Computed values

At the revPBE+D3(BJ) level, hexagonal BAs (boron arsenide) (space group P6₃mc) (on the lattice of BP) shows a wavenumber of the lowest-lying optical phonon at the Brillouin zone centre (negative if imaginary) of 119.7 1/cm.
At the PET-OMAD-S (machine-learned potential) level, TaWCN (space group P31m) (remark: without LO-TO splitting) shows a highest-frequency Γ mode without LO–TO splitting of 712 1/cm.
According to GGA-PBEsol, monoclinic Cs₃AlO₃ (space group P2₁/c) has a minimum first-shell distance around Al of 1.759 Å and a longest Al–X distance (X = first-shell neighbor) of 1.843 Å.
At the DFT-LDA level, shandite Ni₃Pb₂S₂ (+3% biaxial strain in the (0001) plane) (remark: doubtful) shows a strain energy of 12.64 meV/atom.